Formula & System & Method & Minimum bond length at Y in the minimum-energy configuration at the domain wall [angstrom] & Q$_B$(Y), lowest-energy site at the wall [e] & Shortest bond length of Y in the energetically favoured domain [angstrom] & Bader charge on Y in the energetically favoured domain [e] \\
\hline
Y in place of Hf paired with a vacancy of O at the 180° domain wall on (010) in polar orthorhombic (Pca21) Hf0.5Zr0.5O2 & with the tetragonal pattern kept and the polar layers in register, cations ordered in planes that alternate along c, charge +1, defect at (0, 0, 0) and (-0.25, -0.25, 0.25) of the non-polar parent's cell, 3-fold O site, one defect per 53 Å² of wall & r²SCAN+rVV10 & 2.18 & 2.24 & 2.17 & 2.22 \\
Y_Hf defect at the head-to-tail 90° (011) domain wall in Pca21 HfO$_2$ & twin variants related by b↔c under (a,c,b), charge q = -1, defect site (0.5, 0.5, 0) referred to the nonpolar parent cell, one defect for every 74 Å² of wall & r²SCAN+rVV10 & 2.16 & 2.25 & 2.15 & 2.25 \\